1. TaAl3 (space group I4/mmm), D022 structure, under a constant hydrostatic pressure of 4 GPa, in shear on (001) along [010], other stresses relaxed, stress and strain counted from the hydrostatic state: RPBE (remark: not checked against measurements; in r2SCAN an instability sets in before the peak) τ_ideal (true shear stress, first peak) 18.1 GPa, engineering shear strain γ at the ideal shear strength 28 %
2. isolated slab with 6 metal-atom layers built from bulk ferroelectric Pca21 ZrO2 in the (010) orientation, c-axis polarization, 2 HF added to each side of the slab, in-plane cell area 27 Å²: r2SCAN+rVV10 (remark: not checked against measurements) polar displacement at the film centre normalised to bulk, projected on the bulk polarisation direction 109 %, magnitude of the cation off-centring relative to the anions, parallel to the surface, at the centre of the film 0.316 Å
3. a-In-Ga-O (cation ratio In:Ga = 1:5), O atom (bonded to 3 Ga; 3.62 Å from the defect) at an O vacancy holding one H (charge +1; as H on metal; the missing O was bonded to 1 In and 2 Ga; nearest metals Ga at 1.6 Å, Ga at 2.0 Å, In at 2.5 Å, Ga at 3.3 Å and Ga at 3.6 Å): r2SCAN meta-GGA (remark: such values missed their lab check; a learned potential made the glass) C_Q(¹⁷O) 5.48 MHz, quadrupolar asymmetry parameter η_Q 0.40
4. rutile tin dioxide (space group P42/mnm, tetragonal), Cr_Sn defect, charge 0, spin 1, about D2h symmetry, nucleus: O with 1 Cr at 1.93 Å and 2 Sn at 2.11 Å, 1.93 Å from the atom with the most spin, mean of 2 alike: HSE06 hybrid DFT integrated p spin density inside the atomic PAW sphere -0.049 electrons
5. N_O with added H near the a-Al2O3/a-InGa3Zn2O8 interface, at a depth of 2.5 Å in amorphous InGa3Zn2O8 from interface 1: HISS (remark: one site in one model; the passivant doesn't stay bonded at the defect; includes a wider rearrangement of the stack; an unsure charge correction; the same calculation in HSE06 missed its lab check) trap energy E_T − E_V for the +6/0 transition, with respect to the a-InGa3Zn2O8 valence band 2.66 eV, trap energy E_T − E_V for the +5/0 transition, with respect to the a-InGa3Zn2O8 valence band 2.63 eV
6. a-Ga-Zn-O (cation ratio Ga:Zn = 2:1), O atom (bonded to 2 Ga and 1 Zn; 3.16 Å from the defect) at an O vacancy (charge +2; the missing O was bonded to 2 Ga and 1 Zn; nearest metals Ga at 2.0 Å, Ga at 2.4 Å, Zn at 2.9 Å, Ga at 3.0 Å and Zn at 3.7 Å): LAK on r2SCAN geometries (remark: such values missed their lab check; a learned potential made the glass; includes a lasting rearrangement of the glass) C_Q(¹⁷O) 5.45 MHz
7. amorphous In-Ga-Zn oxide (In:Ga:Zn = 2:1:1), O atom (bonded to 2 In and 1 Ga; 3.97 Å from the defect) at an O vacancy holding two H (charge 0; as two H on metals; the missing O was bonded to 3 In; nearest metals In at 1.9 Å, In at 2.1 Å, In at 2.3 Å, In at 3.1 Å and Ga at 3.4 Å): r2SCAN meta-GGA (remark: not checked against measurements; a learned potential made the glass; with the core hole its sign may differ) O 1s binding energy shift in the initial-state approximation, relative to the O mean in the pristine film -0.47 eV, initial-state chemical shift of the O 1s XPS binding energy from the same atom's defect-free value 0.06 eV
8. a-In–Ga–Zn–O with cation ratio In:Ga:Zn = 2:3:1, O atom (bonded to 2 In and 2 Ga; 3.58 Å from the defect) at an O vacancy (charge +2; the missing O was bonded to 2 In and 2 Ga; nearest metals Ga at 2.1 Å, In at 2.3 Å, Ga at 2.4 Å, In at 2.7 Å and Ga at 3.3 Å): HSE06 on r2SCAN geometries (remark: such values missed their lab check; a learned potential made the glass) C_Q(¹⁷O) 1.93 MHz
9. wurtzite GaN (space group P63mc), F on N's site next to Mg on Ga's site, charge 0, spin 1/2, about C1 symmetry, nucleus: N with 4 Ga at 1.94 to 1.96 Å, 1.96 Å from the atom with the most spin: HSE06 hybrid DFT (remark: this charge is never the stable one) isotropic ¹⁴N hfcc 26.4 MHz, ¹⁴N dipolar HFCC A_dip (A∥ = A_iso + 2A_dip) 2.86 MHz, ¹⁴N NQCC -0.08 MHz, Voronoi spin population of the atom 0.064 electrons, net s-electron spin within the atom's projector augmented-wave sphere 0.009 electrons, integrated p spin density inside the atomic PAW sphere 0.037 electrons
10. Ga2O3 in the amorphous state, Ga atom (bonded to 5 O; 2.54 Å from the defect) at interstitial H (charge -1; as a hydroxyl; nearest metals Ga at 2.5 Å, Ga at 2.5 Å, Ga at 2.7 Å, Ga at 3.2 Å and Ga at 3.2 Å): LAK on r2SCAN geometries (remark: such values missed their lab check; a learned potential made the glass; metals trap two of the electrons) ⁷¹Ga NMR quadrupolar coupling parameter C_Q -14.8 MHz
11. cubic ordered Ga0.25Al0.75P (space group P-43m, cubic), N_i defect, ordered alloy: HSE06 hybrid DFT (remark: a lower state may be missing; a charge may not be stable; this method missed its lab check) trap level E_t − E_v (2+/+) 0.09 eV, trap depth E_c − E_t (2+/+) 2.22 eV
12. bare Al(111), ordered monolayer of the sulfonic acid C18H38O3S (R-SO3H → RSO3* + ½ H2, R = octadecyl), 4.15 molecules per nm², 2 per cell: rev-vdW-DF2 (remark: this kind of calculation missed its lab check; such changes were mostly too negative; a thicker slab binds a little more weakly) work function shift relative to the uncoated surface -1.07 eV
13. GaSb (110) surface, otherwise clean, reaction Ga(CH3)2* → GaCH3* + CH3* (decomposition of an adsorbed fragment; the group's CH3 moves to a surface Ga atom that is three or more bonds from its site, and its Ga atom bonds to a surface Sb atom that is two bonds from its site) at two bonded surface atoms (Ga-CH3 and Sb-Ga(CH3)2), in-plane supercell area 1.58 nm²: RPBE//r2SCAN+rVV10 (remark: not checked against measurements) reaction energy, E(products) − E(reactants) 0.60 eV, ΔE to the best-site product found 0.00 eV
14. a-In–Ga–Zn–O with cation ratio In:Ga:Zn = 1:3:6, O atom (bonded to 1 Ga and 2 Zn at 1.84 to 1.94 Å), pristine, quenched model 6: r2SCAN meta-GGA (remark: such values missed their lab check; a learned potential made the glass) C_Q(¹⁷O) 4.95 MHz, quadrupolar asymmetry parameter η_Q 0.42
15. α-cristobalite SiO2(101) with 4.9 single silanols per nm², loss peak (mostly the antisymmetric Si-O stretch of O bonded to two Si) in the infrared difference spectrum (after less before, reacting groups only, field normal to the surface, 20 cm-1 line width) of the step O-SiMe3* + Si2Cl6 → O-Si(SiCl3)Cl2* + SiMe3Cl (earlier: SiMe3(NMe2) binds at O-H and loses NMe2 as HNMe2; SiCl3 = trichlorosilyl), 1.6 nm² cell: r2SCAN+rVV10 (remark: such values missed their lab check in r2SCAN+rVV10; the product may have lower forms) harmonic vibrational frequency 1085 cm⁻¹
16. 4H-silicon carbide, (Cl_C + As_Si) complex, 4H polytype, charge +2, on the Si site with 4 C at 1.89 to 1.90 Å and the C site with 4 Si at 1.89 Å, atom: As with 3 C at 1.91 to 1.92 Å and 2 Si at 2.47 Å, part of the defect: HSE06 ΔSCF on r2SCAN geometries (remark: such values missed their lab check) ΔE_B(As 3d) relative to As_Si (q = +1) -1.40 eV
17. a-In-Zn-O (cation ratio In:Zn = 2:1), In atom (neighbours O at 2.05, 2.18, 2.19, 2.24 and 2.56 Å; H at 1.79 Å; nearest metal Zn at 3.02 Å; 1.79 Å from the defect) at an O vacancy holding two H (charge 0; as two H on metals; the missing O was bonded to 4 In; nearest metals In at 1.9 Å, In at 2.1 Å, In at 2.4 Å, In at 2.6 Å and In at 3.4 Å): HSE06 ΔSCF on r2SCAN geometries (remark: not checked against measurements; a learned potential made the glass) In 3d BE shift vs. mean In BE of the defect-free film -0.13 eV
18. cubic osmium monosilicide (space group Pm-3m, cubic), self-supporting film (orientation (100), thickness 3.09 nm), 21 atomic layers, Si-terminated on both sides, T = 300 K, transport along [010]: RPBE on rescaled r2SCAN geometries (remark: not checked against measurements; functionals differ widely on its moments) width-normalised Sharvin conductance G_Sh/W 20.8 G₀/nm, ballistic conductance per unit cross-sectional area 0.516 ×10¹⁵ S/m², per-area ballistic conductance ratio (G/A)/(G/A)_bulk 1.13, σ/σ_bulk (same constant τ) 0.700
19. AB-type thermal ALD process for Ru on Ru(10-15) (A = Ru(DMPD)2, B = O3), doses: 10 Pa for 2 s then 100 Pa for 10 s, with 5 s purges, dmpd: 2,4-dimethylpentadienyl: a mean-field microkinetic model on rev-vdW-DF2 (worse than guessing on published processes) (remark: this model missed its lab check; every site acts as a step edge in the model; the precursor already loosens a ligand as it lands; the model has no sink for the precursor's carbon, so any that stays limits growth; saturation is unsure, as dense layers rebuild the surface; rests on which adsorbates are assumed to crowd each other; the precursor may go on decomposing, so the real window may end far lower; the film may be impure) ALD window lower temperature limit, 50–400 °C scan 175 °C
20. bilayer of WSiGeN4 (N-Ge-N-W-N-Si-N from the bottom) on WSi2N4 sliding from AbBcBbA BcCaCcB to AbBcBbA CaAbAaC stacking, site order bottom to top, uppercase = anion, coherently strained layers: optB86b-vdW (remark: not checked against measurements) lattice constant 2.932 Å, Δ(V_vac,top − V_vac,bottom) -226.1 mV, reversible 2D polarisation P_⊥ (half the absolute change in perpendicular dipole moment per unit area) 1.001 pC/m, peak interlayer shear stress (out of AbBcBbA BcCaCcB stacking) 568 MPa
21. hydroxylated cubic bixbyite In2O3(111) (3.4 bridging OH/nm²), Cl atom (bonded to In of the surface; accepting an H bond from O) of reacted HCl (split into Cl (on In) and H (on O)), adsorption density 0.56 nm⁻²: r2SCAN on r2SCAN+rVV10 geometries (remark: other products may be lower) Cl Bader charge (ground state) -0.70 e, final-state partial charge on Cl from Bader analysis, including the charge of the core hole 0.02 e, change in adsorbate Bader electron population from the ground state to the core-hole state (overestimates electron transfer) 0.28
22. Si2N2O (space group Cmc21), F on O's site next to P on Si's site, charge +1, spin 1/2, about C1 symmetry, nucleus: N with 1 P at 1.64 Å and 2 Si at 1.76 to 1.78 Å, 1.64 Å from the atom with the most spin: DD-PBE0 on HSE06 geometries isotropic ¹⁴N hfcc 15.2 MHz, ¹⁴N dipolar HFCC A_dip (A∥ = A_iso + 2A_dip) 7.75 MHz, ¹⁴N NQCC -2.64 MHz, Voronoi spin population of the atom 0.133 electrons
23. free-standing (110) slab of tetragonal (P42/nmc) Hf0.5Zr0.5O2 with 6 cation layers, alternating Hf/Zr planes, 2 Cl substituting for each of 1 O per 26 Å² per side, indexed to a 3.6 × 3.6 × 5.2 Å cell: r2SCAN on r2SCAN+rVV10 geometries (remark: not checked against measurements; the film left that phase as it relaxed, and what it became depends on the search; the bare film is only metastable) ΔE per O → 2 Cl exchange vs. the bare slab (HCl in, H2O out, negative if favorable) -1.896 eV
24. ring-opening step cyclo[C(CHCH)CCCHCH]* → CHCHCCHCHCC* on the Al-terminated NiAl(100) surface: RPBE//rev-vdW-DF2 E_TS − E_IS, with the adsorbed reactant as initial state 2.07 eV
25. 2H-aluminum nitride, Sb_N defect, total magnetization (μB): 0 for q = +6, 1 for q = +5: DD-r2SCAN (remark: one charge is never the lowest (negative U); an unsure charge correction; such values missed their lab check) Franck–Condon energy E_FC in final charge state +6, from the ground-state geometry of initial charge state +5 1.12 eV, S_HR in charge state +6, from the geometry of charge state +5 31, effective phonon energy at charge +6, +6/+5 configuration coordinate 31 meV, Franck–Condon energy E_FC in final charge state +5, from the ground-state geometry of initial charge state +6 1.17 eV, S_HR in charge state +5, from the geometry of charge state +6 34, effective phonon energy at charge +5, +6/+5 configuration coordinate 30 meV
26. Br-covered buckled-dimer Si0.5Ge0.5(100)-p(2×2) (8.2 Br per nm², starting from the bare surface), 1.23 nm² slab cell: r2SCAN+rVV10 (remark: a rebuilt layer, which a real surface needn't reach; one random arrangement of the alloy) number of back bonds broken in the simulation cell 13
27. α-alumina, (Cu_i + Ga_Al) complex, charge 0, spin 1/2, about C3 symmetry, nucleus: Al with 6 O at 1.84 to 1.99 Å, 3.35 Å from the atom with the most spin, mean of 3 alike: r2SCAN on HSE06 geometries (remark: this charge is never the stable one) Voronoi spin population of the atom 0.001 electrons
28. Mo(CH2CHCH2)4* dissociation to Mo(CH2CHCH2)3(CH2CHCH)* + H* on H/Mo(110) with an initial coverage of 11.4 H atoms/nm², slab cell with a surface area of 1.75 nm²: r2SCAN+rVV10//rev-vdW-DF2 (remark: the same calculation in rev-vdW-DF2 missed its lab check on clean surfaces' barriers) E_TS − E_IS, with the adsorbed reactant as initial state 0.38 eV
29. V_O + 2 H near the a-La2O3/a-HfO2 interface, at a depth of 0.5 Å in amorphous HfO2 from interface 1: HSE06 hybrid DFT (remark: one site in one model; a metastable level; its depth differs with its charge; this method missed its lab check) trap energy E_T − E_V for the +1/0 transition, with respect to the a-La2O3 valence band 1.98 eV
30. aqueous oxidation of the Si-Si bond of SiF3-SiH2BH3⁻ (a cluster model of boron-doped silicon) by H2O2, multistep oxidation in 1 M etchant with 3 extra explicit solvent waters: PBE0-D3(BJ)/SMD//B3LYP-D4 (remark: this method missed its lab check; the change with temperature is unreliable) log10 of the pseudo-first-order Eyring rate constant per bond in s⁻¹ at 80 °C and 1 mol/L etchant 0.1
31. diffusion of the Mo self-interstitial along the coincidence interface of tetragonal MoSi2(110) with Ru(0001), 7:19 interface supercell, azimuthal rotation 4.2°, misfit strain of 1.6% and 1.3% taken up by Ru: RPBE (remark: the same calculation in r2SCAN missed its lab check; an idealized interface; metastable, as the host can rebuild around the defect; the defect's lowest form includes an antisite, and might come apart; a path might leave an antisite behind) activation energy for migration along [-111] 2.23 eV, E_m in the plane, perpendicular to [-111] 2.23 eV, migration barrier along the easiest direction, referenced to bulk 0.97 eV, migration barrier in the easiest direction minus the bulk's, plus the segregation energy -2.34 eV
32. Ag diffusion along the coincidence interface of Cu(111) with N-terminated wurtzite AlN(000-1), domain-matched at 13:9 surface unit cells, 13.9° twist, AlN carrying strains of -2.2% and -2.2%: DFT (PBEsol) (remark: the same calculation in r2SCAN missed its lab check; an idealized interface; the cell's two interfaces act on each other across the thin layer) sum of migration energy along [-101] and any defect formation energy 0.91 eV, sum of migration energy along [1-21] and any defect formation energy 0.91 eV, activation energy in the easiest direction minus the bulk value -1.01 eV, E_a,gb(min) − E_a,bulk + ΔE_seg -1.43 eV